DFT results

Compound, Space group, Case, Method, Remark, Result
"RhF3 adsorbed on (110)-oriented, Al/Rh-terminated RhAl after prior adsorption of 7.9 C atoms per nm²", -, 1.01 nm² of surface per periodic cell, optB88-vdW//rev-vdW-DF2, the same calculation in rev-vdW-DF2 missed its lab check on clean surfaces; the surface itself rearranges; a bond is so stretched that an adsorbate may be little more than its pieces; the layer rearranges into a lower form than its reference; an adsorbed state may be short-lived; may include a further rebuilding of the surface; the layer is metastable, adsorption energy ΔE_ads (exothermic negative) -8.75 eV
rhombohedral lanthanum aluminum oxide, -, "Ca–F complex (Ca_{La}–F_{O}), energetically preferred configuration in each charge state", HSE06, "rough, as the host's stress is far from linear; depends on the cell's size; it may have changed its form; not checked against measurements", "E_form(ε = +1%) − E_form(ε = 0), uniaxial σ ∥ [100], q = 0, lowest-energy orientation 113 meV"
a-In–Ga–Zn–O with cation ratio In:Ga:Zn = 1:3:6, -, "In atom (with a share of the trapped electrons; neighbours O at 2.18, 2.18, 2.28 and 2.34 Å; nearest metal In at 3.16 Å; 2.04 Å from the defect) at an O vacancy (charge 0; the missing O was bonded to 3 In and 1 Zn; nearest metals In at 2.0 Å, Zn at 2.4 Å, In at 2.5 Å, In at 2.5 Å and In at 3.0 Å)", HSE06 ΔSCF on r2SCAN geometries, not checked against measurements; a learned potential made the glass; it may ionize in a larger cell, core-electron binding energy shift ΔCEBE of In 3d from the In mean in the defect-free film -0.68 eV
orthorhombic hafnium dioxide (HfO2), Pca21, "N–Zr complex (N_{O}–Zr_{Hf}), charge 0, spin 1/2, on the O site with 3 Hf at a mean 2.10 Å, about C1 symmetry, nucleus: O with 1 Zr at 2.04 Å and 2 Hf at 2.13 to 2.16 Å, 2.68 Å from the atom with the most spin", DD-PBE0 on HSE06 geometries, the electron may be partly the host's own, a_iso(¹⁷O) -13.1 MHz; anisotropic ¹⁷O hyperfine coupling constant b (A∥ = a + 2b) -7.25 MHz; ¹⁷O quadrupole coupling constant 1.70 MHz; Voronoi atomic spin population ρ 0.042 electrons
the reaction CCHCHCC* → CHCHCC* + C* on Al/Ru-terminated RuAl(110), -, -, RPBE//rev-vdW-DF2, -, activation energy from the adsorbed reactant 1.39 eV
zinc(II) oxide (ZnO), -, "Ni-for-Zn substitution (Ni_{Zn}), charge 0, spin 1, about Cs symmetry, nucleus: Zn with 4 O at 1.97 to 1.98 Å, 3.28 Å from the atom with the most spin, mean of 2 alike", DD-PBE0 on HSE06 geometries, -, ⁶⁷Zn quadrupolar coupling constant CQ 1.70 MHz; Voronoi atomic spin population ρ -0.001 electrons
amorphous-phase MgSiO3, -, "reaction Mg-O + HCl → Mg-Cl + H-O of one molecule with one Mg-O bond, at a representative 2.1 Å Mg–O bond, with the attacked Mg coordinated by 5 O, and the leaving O by 1 Si and 3 Mg at 89°, 94° and 141° to that bond", r2SCAN+rVV10, this method missed its lab check on reaction energies; a learned potential made the glass; other bonds change too; the search is unsure in glasses with a metal; the molecule falls apart with no barrier; includes a settling of the glass itself, "ΔGr (T = 25 °C, pi = 1 bar for every gas) 0.52 eV; ΔGr (T = 400 °C, pi = 1 bar for every gas) 1.14 eV; ΔGr (T = 900 °C, pi = 1 bar for every gas) 1.96 eV"
"PtSSe over SnS2 (S, Pt and Se planes from the bottom up) at the AbC AbC/AbC BcA midpoint stacking", -, "bottom-up stacking notation, uppercase anions, strained into a commensurate 1×1 cell", LDA, not checked against measurements, total energy relative to the AbC AbC-stacked bilayer 41.48 meV per unit cell; distance from the top atomic plane of the lower layer to the bottom atomic plane of the upper layer 2.795 angstrom; electrostatic potential of the top vacuum region relative to the bottom one 574.8 mV
tetragonal dimolybdenum nitride (Mo2N), I41/amd, "free-standing 1.19 nm thick (001) film, 18 atomic layers, T = 300 K, current along the more conductive in-plane <100> axis", PBEsol on rescaled r2SCAN geometries, not checked against measurements, "conductance per unit width in the ballistic limit 10.6 G₀/nm; area-specific ballistic conductance G_bal/A 0.698 ×10¹⁵ S/m²; ballistic conductance per area normalized to the bulk value 0.731; bulk-normalized conductivity (CRTA, same τ as bulk) 0.756"
SiH2Cl2* → SiH2Cl* + Cl* on Si-terminated C54-TiSi2(111) with 15.4 F/nm² preadsorbed, -, 1.36 nm² of surface per periodic cell, harmonic transition-state theory on r2SCAN+rVV10//rev-vdW-DF2, the same calculation in rev-vdW-DF2 missed its lab check on clean surfaces' barriers; the surface itself rearranges; the layer rearranges into a lower form than its reference; the layer has a lower arrangement that the search missed; counts from the reactant's rearranged layer; may include a further rebuilding of the surface, log10 of the forward rate constant in s⁻¹ at 200 °C -5.8; log10 of the forward rate constant in s⁻¹ at 300 °C -2.8; log10 of the forward rate constant in s⁻¹ at 400 °C -0.8
near-surface diffusion of S away from the bulk in Si/Ti-terminated Ti5Si3(0001), -, "2.1 S/nm², most stable site at 2.15–4.3 Å depth → most stable site at depth ≤ 2.15 Å", r2SCAN+rVV10 + harmonic transition-state theory on rescaled rev-vdW-DF2 geometries and vibrations, not checked against measurements; the slab may have a lower magnetic state, decadic logarithm of the 200 °C rate coefficient in s⁻¹ -29.0; decadic logarithm of the 300 °C rate coefficient in s⁻¹ -21.7; decadic logarithm of the 400 °C rate coefficient in s⁻¹ -16.6
orthorhombic molybdenum mononitride (MoN), Pnma, "S interstitial defect (S_{i}), alternative low-energy site, S kicks out a host N atom and occupies its site, coordinated by 6 Mo and 6 N, 0.06 Å from the nearest ideal N position, with host N displaced off-lattice", r2SCAN+rVV10 on rescaled r2SCAN geometries, "not checked against measurements; the small cell strains the interstitial, raising its energy", "ΔE without ZPE vs. the lowest-energy r2SCAN site (S next to 6 Mo and 7 N, host N off-lattice) 0.05 eV"